one boron atom introduced into the amorphous WN structure, averaged over structural models; DFT-r2SCAN (remark: not checked against measurements; a most stable site has a host atom moved to another place, and a lower one may have been missed; one hop may have a higher saddle; an unconverged hop may be higher; a learned potential made the glass); ZPE contribution to the diffusion activation energy: -0.04 eV
Mo(110), with half a layer of O in threefold hollows (2×1), Si atom (in C8H21N2Si; bonded to H and 2 N, and to O of the surface) of reacted SiH2(NEt2)2 (split into C8H21N2Si (on O) and H (on Mo)), coverage 0.55 per nm²; r2SCAN ΔSCF on r2SCAN+rVV10 geometries (remark: its lab check passed, but had no case like this; other products may be lower); Si 2p3/2 core-level binding energy (CLBE, Fermi-level reference, aligned to one measured peak): 101.24 eV
pristine Ir(111), ordered monolayer of the alcohol C4H10O (R-OH → RO* + ½ H2, R = butyl), 5.24 molecules per square nanometre, with 1 in the computational cell; r2SCAN+rVV10 on rev-vdW-DF2 geometries (remark: this kind of calculation missed its lab check; such changes were mostly too negative); ΔWF upon coating: -1.26 eV
zinc-blende-type Zn₀.₆₇Mg₀.₃₃O alloyed with Ca at a cation fraction of 4.17%, zero pressure, one Zn₃₀Mg₁₆Ca₂O₄₈ SQS; r2SCAN+rVV10; Zn effective coordination number: 4.0; average bond length lav of Zn: 1.973 Å; Mg effective coordination number: 4.0; average bond length lav of Mg: 1.961 Å; Ca effective coordination number: 4.0; average bond length lav of Ca: 2.186 Å
initially bare Ge(100), with buckled dimers (p(2×2)), then modified (added O: 1.6 per nm²), recoil ejection of GeO from the surface, kick along the outward normal to the group GeO as a whole with ligands that it shared with its neighbours, which has 3 Ge-Ge, 1 Ge-O and 1 O-Ge bonds to the surface and whose Ge lies 0.82 Å below the highest atom, 1.28 nm² cell at 0 K, one trajectory after a recoil of 6.565 eV; r2SCAN molecular dynamics; potential energy gained by the system at time 14.96 fs: 1.23 eV; potential energy gained by the system at time 30.94 fs: 2.43 eV; potential energy gained by the system at time 51.82 fs: 2.59 eV; potential energy gained by the system at time 75.73 fs: 3.09 eV; potential energy gained by the system at time 101.35 fs: 4.23 eV; potential energy gained by the system at time 135.63 fs: 5.31 eV
hexagonal TaSi₂ in P6₂22, osmium interstitial (Osᵢ); PBEsol on r2SCAN geometries (remark: not checked against measurements); solution energy of Os relative to bulk Os: 3.58 eV
ordered Hf₀.₅Zr₀.₅O₂ in Pc, yttrium–scandium defect pair (Y_Zr–Sc_Hf), polar orthorhombic phase, Hf and Zr in alternate (001) planes, charge -1, spin 1/2, about C1 symmetry, nucleus: O with 1 Hf at 2.04 Å, 1 Sc at 2.16 Å and 1 Zr at 2.16 Å, 2.73 Å from the atom with the most spin; DFT-HSE06 (remark: this charge is never the stable one; the sign means little, as η is near 1); ¹⁷O NQCC: 0.81 MHz; quadrupolar asymmetry parameter ηQ: 1
β-Si₃N₄ (0001) surface without adsorbates, C atom (bonded to H, 2 C and Zr) of intact adsorbed ZrCp(NMe2)3, coverage 0.67 × 10¹⁴ cm⁻²; HSE06 ΔSCF on r2SCAN+rVV10 geometries (remark: not checked against measurements; the surface is metastable, as it has a lower form; partly dissociated, with a bond stretched by over 18%); C 1s XPS binding-energy shift vs. the C with H, 2 C and Zr neighbors in gas-phase CpZr(NMe2)3: -0.71 eV